Calculated properties

Q: What does DFT-r2SCAN give for Ni₅O₆(101̄) surface (C2/m)?
A: The r²SCAN adsorption energy of H₂O is -0.75 eV, the r²SCAN adsorption energy of NH₃ is -1.08 eV and the r2SCAN adsorption energy difference (H₂O minus NH₃) is 0.333 eV.

Q: What does RPA, on RPBE's structures give for Mn₂Rh(131) surface (Cmcm)?
A: The H adsorption energy (RPA) is -0.48 eV.

Q: What does DFT-HSE06 give for AgCuZnSiTe₄ (I4̄)?
A: The theoretical direct band gap is 1.66 eV and the theoretical SOC-corrected band gap is 1.44 eV.

Task: estimate the r²SCAN+rVV10 result for a neutral V_Cd center in CdGaSbS (Pca2₁) (μ_Cd at the Cd-rich limit).
Answer: energy of formation 2.4 eV

Q: What does DFT-r2SCAN give for HfZrCu2Ga2 (P-6m2)?
A: The B_0 is 136 GPa.

Q: What does DFT-r2SCAN give for titanium arsenide (P6₃/mmc)?
A: The mean atomic volume is 17 Å3/atom.

Q: What does DFT-HSE06 give for TiGeO₃ (I4/m)?
A: The mean atomic volume is 14 Å3/atom.

Q: What does r²SCANh give for ZnV₃O₇ (Pnma)?
A: The formation energy is -2.5 eV per atom.